Computed values

[r2SCAN-D4//ωB97X-D3(BJ)] gaseous Rh(O)H2⁻, singlet, anion of: dihydridooxorhodium: ΔE_elec(triplet − singlet) = 0.20 eV
[PBEsol ΔSCF on r2SCAN+rVV10 geometries] gaseous dichlorodioxochromium (CrO2Cl2), Cl atom (bonded to Cr; one of 2 alike), isolated molecule: vacuum-referenced Cl 2p3/2 core-level binding energy calibrated against one experimental peak = 206.51 eV, chemical shift ΔEb of the chlorine 2p3/2 binding energy relative to chlorine bonded to hydrogen in HCl vapour = -0.88 eV
[ωB97M-V/SMD//B3LYP-D4] breaking of the In–As bond in the InAs model compound In(OH)₂(H₂O)-AsH₂ by ethanoic acid under aqueous conditions, 3 additional explicit waters, etchant concentration 1 mol/L, via initial coordination of the entering group to the metal (remark: this method missed its lab check; includes the metal's uptake of water; the metal may hold too few waters): Gibbs free energy of the third intermediate (bond intact, new non-water ligand on the metal) relative to the separated reactants at 25 °C = 8.3 kJ mol⁻¹, G(product complex) − G(separated reactants) at 25 °C = -2.7 kJ mol⁻¹
[r2SCAN-D4//ωB97X-D3(BJ)] NiCl₂⁻ formation from gaseous NiCl₂(C₂H₄) by electron-induced dipolar dissociation with loss of C₂H₄⁺ (remark: not checked against measurements): 0 K thermochemical threshold energy = 8.19 eV
[ωB97M-V/SMD//B3LYP-D4] aqueous-phase Si–Ge bond scission in the SiGe cluster model Si(GeH₃)(OH)₂-GeH₃ by HF in the presence of HCl, 3 additional explicit water molecules, 1 M preassociated etchant, associative pathway (remark: this method missed its lab check): electronic energy of the product complex relative to the isolated reactants = -160.1 kJ mol⁻¹
[rev-vdW-DF2//r2SCAN+rVV10] model ruthenium native oxide, disordered RuO₂ on Ru(0001), OH density 3.8 per nm², reaction AcOH → OAc* + H* (by O-H scission; AcOH = acetic acid), slab cell with a surface area of 1.57 nm² (remark: r2SCAN+rVV10 missed its lab check on barriers; a lower path may exist; its electronic state is in doubt; one patch of a glass that a learned potential made; the saddle may be that of another motion): energy barrier with respect to the adsorbed state = 0.51 eV, apparent barrier (transition state vs. separated reactants) = -0.72 eV
[rev-vdW-DF2//r2SCAN+rVV10] SF₄ on the bare p(2×2)-reconstructed Si(100) surface with buckled dimers, non-dissociative adsorption, θ = 0.85 nm⁻² (remark: the same calculation in r2SCAN+rVV10 missed its lab check; at best metastable, as a reacted form is lower in r2SCAN+rVV10): E_ads (negative for stable adsorption) = -0.63 eV
[DFT (r2SCAN)] amorphous gallium zinc oxide with an atomic Ga:Zn ratio of 1:5, O atom (bonded to 1 Ga and 2 Zn; 3.10 Å from the defect) at an O vacancy (charge 0; the missing O was bonded to 1 Ga and 2 Zn; nearest metals Ga at 1.6 Å, Zn at 1.7 Å, Zn at 2.4 Å, Zn at 2.8 Å and Zn at 2.8 Å) (remark: such values missed their lab check; a learned potential made the glass): oxygen-17 quadrupolar coupling C_Q = -4.16 MHz, electric field gradient asymmetry parameter = 0.84
[transition-state theory on ωB97M-V//r2SCAN+rVV10] α-cristobalite SiO₂(101) slab with 4.9 Si-H terminations per nm² of surface, reaction Si-H* + MoOCl4 → Si-Cl* + MoHOCl3, in-plane cell area 1.63 nm², pressure of the gas 10 Pa (remark: r2SCAN+rVV10 missed its lab check on sticking probabilities): log10 of the site-normalised net rate (s⁻¹) at 150 °C, parallel reactions not considered = -8.7, log10 of the site-normalised net rate (s⁻¹) at 250 °C, parallel reactions not considered = -7.2, log10 of the site-normalised net rate (s⁻¹) at 350 °C, parallel reactions not considered = -6.1, log10 of the site-normalised net rate (s⁻¹) at 450 °C, parallel reactions not considered = -5.3
[PBE0-D3(BJ)//ωB97X-D3(BJ)] the gas-phase dissociative ionization e⁻ + ZnH(tBu) → Zn(tBu)⁺ + H + 2 e⁻ (remark: not checked against measurements): 0 K thermochemical threshold energy = 9.58 eV
[HSE06 on r2SCAN geometries] amorphous InGaZnO4 (cooled at 270 K/ps), 96 O atoms, defect-free, quenched sample 3 (remark: such values missed their lab check; a learned potential made the glass): avg. ¹⁷O QCC magnitude (C_Q, all sites) = 3.98 MHz, average magnitude of C_Q(¹⁷O) for the 48 O atoms bonded to 3 metals = 5.16 MHz, average magnitude of C_Q(¹⁷O) for the 47 O atoms bonded to 4 metals = 2.70 MHz
[RPBE//rev-vdW-DF2] CH₃C(O)₂CHC(CH₃)O* → acac* + O* on the Ir(211) surface, acac: acetylacetonate (remark: not checked against measurements): reaction energy for separately adsorbed reactants and products = -1.40 eV